compound & space group & case & functional & theoretical band gap [eV] & experimental value \\
\hline
Cd3Zn8 & C2/m & - & HISS & 0.0 & - \\
InGaSSe$_2$ & P3m1 & lattice parameters set to InSbSSe$_2$ values & r²SCAN+rVV10 & 0.2 & - \\
GaNbO$_4$ & C2/m & - & WC & 3.6 & - \\
BaGe$_2$ & P$\bar{3}$m1 & lattice parameters set to BaSi$_2$ values & r²SCAN & 0.0 & unstrained BaGe2 (orthorhombic, Pnma): band gap = 1.0 eV \\